Computed values

pentatitanium trisilicide (P6_3/mcm, #193), H bound to the Si vacancy / r2SCAN+rVV10 on rescaled r2SCAN geometries (remark: not checked against measurements) / log₁₀ c_v for 50% H trapping at 100 °C (c_v in vacancies per host atom): -5.7 / log₁₀ c_v for 50% H trapping at 400 °C (c_v in vacancies per host atom): -3.6 / log₁₀ c_v for 50% H trapping at 800 °C (c_v in vacancies per host atom): -2.6